DFT results

Mn diffusion along the coincidence interface of Cu(111) with Si-terminated 3C-SiC(111), matched at 13:9 surface cells, rotated by 13.9°, SiC strained by -1.4% and -1.4% by DFT-r2SCAN (remark: this method missed its lab check; an idealized interface) → energy penalty for substitutional occupancy by Mn relative to its most stable state there 0.00 eV, energy of the Mn_Cu–V_Cu pair relative to the most stable Mn state there 0.90 eV
Mn grain-boundary diffusion in fcc Cu along the Σ5 (210)[001] symmetric tilt boundary by DFT-PBEsol (remark: the same calculation in r2SCAN missed its lab check) → energy penalty for substitutional occupancy by Mn relative to its most stable state there 0.00 eV, energy of the Mn_Cu–V_Cu pair relative to the most stable Mn state there 0.20 eV, E(Mn interstitial or interstitialcy) − E(most stable Mn state there) 0.21 eV